In₃PAsSb(100) surface (space group #44) (4.4 Å slab) was studied in PBEsol, where its surface energy equals 0.4 J/m².
Within SevenNet-0 (machine-learned potential), Al₅N₃As₂(100) surface (space group #119) (5.3 Å slab) is found to have a surface energy of 0.9 J/m².
Within PET-MAD-S 1.6 (machine-learned potential), Y₂AlSnGe₂(100) surface (space group #12) (15.6 Å slab) is found to have a surface energy of 1.3 J/m².
TiNiGe₂(100) surface (space group #31) (5.8 Å slab) was studied in PBEsol, where its surface energy equals 1.3 J/m².
As measured, HfC (phase not stated) has a mean surface energy of 2.13 J/m² (1723 K, multiphase equilibrium). rock-salt hafnium carbide(001) surface (9.3 Å slab) was studied in RPBE (remark: doubtful: it includes the strain energy of another functional's geometry), where its surface energy equals 1.7 J/m².
Within r²SCAN, the (010) surface of Bi2Sb2S3Te3 (space group Cm) (6.2 Å film) (remark: doubtful: it includes the strain energy of another functional's geometry) is found to have a surface energy of 0.3 J/m².
MgNi₂P(100) surface (space group #62) (6.4 Å slab) was studied in r²SCAN (remark: doubtful: it includes the strain energy of another functional's geometry), where its surface energy equals 1.5 J/m².
Cd₂Zn₃S₄Se(112̄0) surface (space group #160) (5.9 Å slab) was studied in PBEsol, where its surface energy equals 0.5 J/m².
Within CHGNet 0.3.0 (machine-learned potential), SrCu₂O₃(100) surface (space group #65) (4.0 Å slab) is found to have a surface energy of 0.7 J/m².
Experiment gives SiC (phase not stated) a mean surface energy of 2.8 J/m² (ceramic). Within MACE-MPA-0 (machine-learned potential), silicon carbide(101̄0) surface (space group #194) (4.9 Å slab) is found to have a surface energy of 1.6 J/m².
NbW(010) surface (space group #65) (6.8 Å slab) was studied in SevenNet-0 (machine-learned potential), where its surface energy equals 3.1 J/m².
B1 rubidium bromide(110) surface (19.4 Å slab) was studied in PBE+D3 (remark: doubtful: it includes the strain energy of another functional's geometry), where its surface energy equals 0.4 J/m².
Within EAM (force field), CoFe(010) surface (space group #65) (6.0 Å slab) is found to have a surface energy of 1.8 J/m².
Within PBEsol, CoAl₅(001) surface (space group #10) (6.5 Å slab) is found to have a surface energy of 1.1 J/m².
ruthenium dioxide(100) surface (space group #136) (8.9 Å slab) was studied in PBEsol, where its surface energy equals 1.6 J/m².
Within PBE, the (100) surface plane of nadorite (PbSbO₂Cl) (8.5 Å slab) is found to have a surface energy of 0.5 J/m².
Within PBE, the (100) surface of Al5PAs4 (space group Imm2) (6.0 Å film) is found to have a surface energy of 0.8 J/m².
Within r²SCAN, Fe₃NiP₂(100) surface (space group #31) (3.5 Å slab) (remark: doubtful: it includes the strain energy of another functional's geometry) is found to have a surface energy of 1.7 J/m².
Within PW91, Sn₂GeSeTe₂(010) surface (space group #11) (4.3 Å slab) (remark: doubtful: it includes the strain energy of another functional's geometry) is found to have a surface energy of 0.2 J/m².
Within PBEsol, the (110) surface of CsTlClI (space group P4mm) (14.1 Å film) (remark: doubtful: it includes the strain energy of another functional's geometry) is found to have a surface energy of 0.1 J/m².
The (110) surface plane of galena (lead sulfide) (12.5 Å slab) was studied in PW91 (remark: doubtful: it includes the strain energy of another functional's geometry), where its surface energy equals 0.3 J/m².
Within PET-OMAD-S (machine-learned potential), the (001) surface of rock-salt AlAs (space group Fm-3m) (13.3 Å film) is found to have a surface energy of 0.5 J/m².
Within r²SCAN, osmium(101̄0) surface (space group #194) (7.1 Å slab) (remark: doubtful: it includes the strain energy of another functional's geometry) is found to have a surface energy of 3.7 J/m².
Within PBE, the (001) surface of GeSiO4 (space group P21) (21.4 Å film) is found to have a surface energy of 1.4 J/m².
Within r²SCAN, Li₂BiNbO₆(112̄0) surface (space group #148) (10.5 Å slab) is found to have a surface energy of 1.1 J/m².
The (100) surface of GeSnO4 (space group Cmmm) (9.8 Å film) was studied in MACE-MPA-0+D3(BJ) (machine-learned potential), where its surface energy equals 1.4 J/m².
Within PBE+D3, GaB₂As₃(100) surface (space group #44) (5.4 Å slab) (remark: doubtful: it includes the strain energy of another functional's geometry) is found to have a surface energy of 1.1 J/m².
Within PBE, the (100) surface of RuAl2 (space group I4/mmm) (6.3 Å film) is found to have a surface energy of 2.4 J/m².
Within MACE-MPA-0 (machine-learned potential), CdInAlO₄(112̄0) surface (space group #160) (5.0 Å slab) is found to have a surface energy of 0.9 J/m².
CuGaSeTe(010) surface (space group #9) (4.2 Å slab) was studied in PBE, where its surface energy equals 0.2 J/m².
Within PBE, IrRhZnGe(110) surface (space group #216) (4.3 Å slab) is found to have a surface energy of 1.3 J/m².
Al₅P₂As₃(100) surface (space group #44) (4.0 Å slab) was studied in PET-OMat-S (machine-learned potential), where its surface energy equals 0.6 J/m².